First-principles data

HSE06 run on As3H4PRa4 (R3m, no. 160) (remark: doubtful: it includes the strain energy of another functional's geometry) finished: excess enthalpy over a mechanical mixture of R3m RaAsH and R3m RaPH = 1.933 meV/atom